## Al substituting for Ni at the coincidence interface of Si-terminated NiSi2(111) with Ti-terminated TiN(111), one solute atom per 0.88 nm², matched at 7:12 surface cells, rotated by 10.9°, TiN strained by -2.8% and -2.8%
DFT (r2SCAN) results
remark: not checked against measurements; an idealized interface, with no sites tried inside the TiN
lowest segregation energy, referenced to a substitutional site in bulk NiSi2 (negative values favour segregation): -1.07 eV